Simulation summary

crystal & space group & method & volume [Å³/atom] \\
\hline
GdPt₂Cd₇ & Pmmm, #47 & r2SCAN & 23.1 \\